Computed values

compound & symmetry & theory & cell volume per atom [Å³ per atom] \\
\hline
Ni11BeGe4 & I4/mmm & r2SCAN meta-GGA & 10.9 \\
Sc2ZnAl & Fm-3m & r2SCAN+rVV10 & 18.8 \\
SnGe$_2$N$_4$ & R$\bar{3}$m & r2SCAN meta-GGA & 12.0 \\
Bi$_6$TeO$_{12}$ & P$\bar{1}$ & r2SCAN meta-GGA & 16.1 \\